Within HSE, an O vacancy with added 2 H near the interface of amorphous Al2O3 on amorphous In3GaZn2O8 (5.2 Å into the amorphous Al2O3 from interface 1) (remark: one site in one model; a nearby site is lower; a lower state of another sort isn't counted; a lower structure may be missing; not checked against measurements) is found to have a binding energy (positive if bound) relative to 2 separate atoms of interstitial H 5.8 Å into the amorphous Al2O3 (Fermi level at the CBM of amorphous In3GaZn2O8) of 0.08 eV.